First-principles data

| Crystal | Symmetry | Case | Theory | Remark | Result |
|---|---|---|---|---|---|
| ditantalum silicide | I4/mcm, #140 | free-standing [110] NW (diameter 0.48 nm), 10 atoms/cell, cell formula Ta$_{6}$Si$_{4}$ | r²SCAN | magnetic here, unlike the bulk, perhaps spuriously; another spin state competes | largest atomic magnetic moment 0.25 μB; lowest atomic magnetic moment (negative if opposed to the largest) -0.17 μB; net sum of the atomic magnetic moments (per 10-atom cell) 0.19 μB |
| cobalt | P6$_{3}$/mmc, #194 | (0001) cleavage through a layer of substitutional Ta on Co sites, Ta coverage 4.78 atoms nm⁻² or 1 per 4 primitive 1×1 cells, no net cell charge, cleavage through a 1.98 Å interlayer gap | GGA-PBEsol | - | largest atomic magnetic moment (at a rigid opening of 0.25 Å) 1.72 μB; largest atomic magnetic moment (at a rigid opening of 0.45 Å) 1.76 μB; largest atomic magnetic moment (at a rigid opening of 0.55 Å) 1.78 μB; largest atomic magnetic moment (at a rigid opening of 0.65 Å) 1.78 μB; largest atomic magnetic moment (at a rigid opening of 0.9 Å) 1.80 μB; largest atomic magnetic moment (at a rigid opening of 1.4 Å) 1.80 μB |